Compound & Space group & System & Theory & Remark & Result \\
\hline
Nb2TaTiW4 & C2/m & - & DFT-PBEsol & - & volume 16.2 Å³ per atom \\
Ba3Cu4O8Sr & Cm & +1% isotropic strain within the (010) plane & MACE-MPA-0 (machine-learned potential) & - & energy relative to the unstrained cell 1.642 meV/atom; mean in-plane stress, positive in tension 1.567 GPa \\
Al5As3InP3 & P3m1 & - & MACE-MPA-0 (machine-learned potential) & without LO-TO splitting & top optical phonon 423 cm⁻¹ \\
CaSe4Sr & P4/nbm & - & hybrid DFT (HSE06) & doubtful: two programs disagree under PBEsol & extinction coefficient at 589 nm 0.000 \\
AuFe4Ta & F-43m & - & PBEsol+SOC & - & density of states within about 0.2 eV of the Fermi level 0.632 states/eV per atom; largest spin moment on one atom 1.683 μB; largest orbital moment on one atom, in size 0.034 μB \\
F6Mn2Sr & P-31m & - & DFT-PBEsol & - & bulk modulus 67 GPa \\
TaW2S6 & Cm & +1.6% uniaxial strain along [010] & DFT (LDA) & - & calculated band gap 0.00 eV \\
Cr2MoN4V & P-6m2 & P-6m2 configuration, 18% heteroatomic pairs & DFT (r2SCAN) & - & lattice constant a 2.764 Å; lattice constant c 10.50 Å; density 7.333 g/cm³; mean distance to the nearest neighbour 2.054 Å \\
Sc2SbS & R-3m & - & DFT (r2SCAN) & - & bulk modulus 83 GPa \\
Co2Ga2Se5 & P-3m1 & - & r²SCAN+rVV10 & - & spin polarisation near the Fermi level 97.87 %; largest spin moment on one atom 1.178 μB \\
V2AlN & P63/mmc & - & PET-OMat-S (machine-learned potential) & - & shear modulus (Hill average) 108.2 GPa; Young's modulus (Hill average) 265.6 GPa; elastic constant C11 287.1 GPa; elastic constant C12 55.29 GPa; elastic constant C13 122.0 GPa; elastic constant C33 307.9 GPa \\
ReTa2 & I4/mmm & - & HSE12 & - & elastic Debye temperature 380.0 K \\